Task: estimate the DD-PBE0 on HSE06 geometries result for the La-H pair (La_{Al}–Hᵢ) in alpha-aluminum oxide [#167] (q = 0, S = 1/2, approximately C1 symmetry) (remark: this charge is never the stable one).
Answer: total spin population on the Al atoms 0.02 electrons, total spin population on the H atoms 0.67 electrons, total spin population on the La atoms 0.00 electrons and total spin population on the O atoms 0.32 electrons